DFT results

orthorhombic Ba3Ge4 (Immm, no. 71), external pressure of 6 GPa
functional: WC
density of electronic states g(E) within roughly 0.2 eV on either side of the Fermi level: 0.489 states/eV per atom

monoclinic In4AlN3Sb2 (Cm, no. 8)
functional: r2SCAN+SOC
density of electronic states g(E) within roughly 0.2 eV on either side of the Fermi level: 0.139 states/eV per atom

CoZnAl2 (Cmcm)
functional: GGA-PBEsol
density of electronic states g(E) within roughly 0.2 eV on either side of the Fermi level: 0.480 states/eV per atom
spin polarisation near the Fermi level: 1.24 %
G_Hill: 60.19 GPa
modulus of elasticity (Hill average): 154.4 GPa
largest single-site spin moment (m_max): 0.242 μB
Voigt-Reuss-Hill Poisson ratio ν_VRH: 0.282

tetragonal ZrTiFe2Ir2In2 (P-4m2, no. 115)
functional: DFT-LDA
density of electronic states g(E) within roughly 0.2 eV on either side of the Fermi level: 0.309 states/eV per atom

tetragonal AuNiSn4 (I-4m2, no. 119)
functional: GGA-PBEsol
density of electronic states g(E) within roughly 0.2 eV on either side of the Fermi level: 0.491 states/eV per atom

monoclinic Ag4SeF2 (P2/m, no. 10)
functional: GGA-PBEsol
density of electronic states g(E) within roughly 0.2 eV on either side of the Fermi level: 0.139 states/eV per atom
energy relative to the I4/mmm phase: -112.0 meV/atom

orthorhombic Zr4Ga3Al (Pmm2, no. 25)
functional: r2SCAN+SOC
density of electronic states g(E) within roughly 0.2 eV on either side of the Fermi level: 0.587 states/eV per atom

FePdSb (P4/nmm)
functional: HSE12s
density of electronic states g(E) within roughly 0.2 eV on either side of the Fermi level: 0.317 states/eV per atom
spin polarisation near the Fermi level: -12.34 %
largest single-site spin moment (m_max): 3.468 μB

tetragonal Pd6NiBi (P4/mmm, no. 123), -1% [001] uniaxial strain
functional: r²SCAN
density of electronic states g(E) within roughly 0.2 eV on either side of the Fermi level: 1.003 states/eV per atom
spin polarisation near the Fermi level: -48.42 %
largest single-site spin moment (m_max): 1.163 μB

rhombohedral LiRuSi2O6 (R3, no. 146)
functional: GGA-PBEsol
density of electronic states g(E) within roughly 0.2 eV on either side of the Fermi level: 0.506 states/eV per atom
spin polarisation near the Fermi level: -97.17 %
largest single-site spin moment (m_max): 0.628 μB

monoclinic Hf2ZrVMn2Si4 (Cm, no. 8), +2.4% [010] uniaxial strain, lateral dimensions fixed
functional: GGA-PBEsol
remark: doubtful: the average over energy may be far from the value at the Fermi level itself, and can even change the other way
density of electronic states g(E) within roughly 0.2 eV on either side of the Fermi level: 0.743 states/eV per atom

cubic CoCuP (F-43m, no. 216)
functional: HSE
remark: doubtful: a missing or small moment may come from starting with too little spin, or none
density of electronic states g(E) within roughly 0.2 eV on either side of the Fermi level: 0.528 states/eV per atom
average v_F: 6.976 10⁵ m/s

orthorhombic Pt3Hg5 (Cmmm, no. 65)
functional: r2SCAN-L
density of electronic states g(E) within roughly 0.2 eV on either side of the Fermi level: 0.303 states/eV per atom

orthorhombic In5N2Sb3 (Imm2, no. 44), external pressure of 2 GPa
functional: r²SCAN
density of electronic states g(E) within roughly 0.2 eV on either side of the Fermi level: 0.239 states/eV per atom

Hf2ZrCo3 (P4/mmm)
functional: vdW-DF-cx
density of electronic states g(E) within roughly 0.2 eV on either side of the Fermi level: 1.084 states/eV per atom
spin polarisation near the Fermi level: -14.09 %
largest single-site spin moment (m_max): 0.452 μB

rhombohedral Ag3Ru4 (R-3m, no. 166), (0001)-plane biaxial strain: +1%
functional: GGA-PBEsol
density of electronic states g(E) within roughly 0.2 eV on either side of the Fermi level: 0.986 states/eV per atom
E_strained − E_unstrained: 4.049 meV/atom
direction-averaged in-plane stress σ_ip (positive for tension): 4.533 GPa